| Crystal | Symmetry | Theory | Remark | Bulk modulus B0 [GPa] |
|---|---|---|---|---|
| CoCuAu8 | No. 65 | PBEsol | not the ground state | 174 |
| Ti2GeO | R3m | MACE-MPA-0 (machine-learned potential) | doubtful: it relaxed to a cell whose proportions differ from the given one's by over 8% | 208 |